alpha-quartz germanium dioxide (space group P3₁21), N_O–N_O, charge +1, spin 1/2, about C1 symmetry, nucleus: Ge with 3 O at 1.72 to 1.75 Å and 1 N at 1.96 Å, 3.04 Å from the atom with the most spin by r2SCAN on HSE06 geometries (remark: the isotropic part lacks core polarization) -> a_iso(⁷³Ge) 3.02 MHz, uniaxial part (A∥ − A_iso)/2 of the Ge-73 hyperfine tensor -0.70 MHz
diamond-cubic germanium, point defect Co_Ge, at the measured lattice, charge -1, spin 1, about C3v symmetry, nucleus: Ge with 1 Co at 2.36 Å and 3 Ge at 2.43 to 2.47 Å, 2.36 Å from the atom with the most spin, mean of 3 alike by DD-PBE0 on HSE06 geometries (remark: a mean over unlike nuclei or directions; sensitive to the k-mesh; the isotropic part lacks core polarization) -> a_iso(⁷³Ge) -16.2 MHz, uniaxial part (A∥ − A_iso)/2 of the Ge-73 hyperfine tensor -0.37 MHz